According to r²SCAN, tetragonal TiBe12 has an isotropic transverse contraction ratio of 0.0941, an elastic modulus C11 of 371 GPa, an elastic modulus C12 of -4.0 GPa, an elastic modulus C13 of 31.0 GPa, an elastic modulus C33 of 307 GPa and an elastic modulus C44 of 137 GPa. Measurements on it find a Poisson's ratio of 0.099 (D2b).

According to r²SCAN, hP12-WB2 in P6_3/mmc, no. 194 has an isotropic transverse contraction ratio of 0.214, an elastic modulus C11 of 622 GPa, an elastic modulus C12 of 147 GPa, an elastic modulus C13 of 199 GPa, an elastic modulus C33 of 723 GPa and an elastic modulus C66 of 237 GPa.

According to r²SCAN, alpha-Ge has an isotropic transverse contraction ratio of 0.196, an elastic modulus C11 of 127 GPa, an elastic modulus C12 of 45.3 GPa, an elastic modulus C13 of 45.3 GPa, an elastic modulus C33 of 127 GPa and an elastic modulus C44 of 67.6 GPa. As measured, it has a Poisson's ratio of 0.26 (diamond, 300 K), a C11 of 131.5 GPa (298 K), a C12 of 48.3 GPa (single crystal, 298 K, adiabatic) and a C44 of 66.66 GPa (single crystal, 298 K).